First-principles data

At the DD-PBE0 on HSE06 geometries level, a defect pair of substitutional Ge and a Co interstitial defect in Si (charge +1, spin 1, about C2v symmetry, nucleus: Ge with 4 Si at 2.39 to 2.43 Å and 1 Co at 2.77 Å, part of the defect, 2.77 Å from the atom with the most spin) shows a net unpaired spin inside the atomic Voronoi polyhedron of 0.000 electrons.